We ran ωB97X-D3(BJ) on gaseous RuF2(CO)4⁻ (doublet, in loosely held pieces, anion of: tetracarbonyldifluororuthenium) and found that its shortest ruthenium–fluorine distance is 2.016 Å and its shortest ruthenium–carbon distance is 1.859 Å. When gaseous RuF3(OH)⁺ (doublet, cation of: trifluoro(hydroxo)ruthenium) is calculated with ωB97X-D3(BJ), the minimum center–ligand bond length r(Ru–F) is 1.751 Å, the longest Ru–F distance from the central atom to a ligand is 1.799 Å, the d(Ru–O) is 1.762 Å, the min ∠F-Ru-F is 100 °, the maximum bond angle θ(F-Ru-F) is 132 ° and the minimum bond angle θ(F–Ru–O) is 93 °.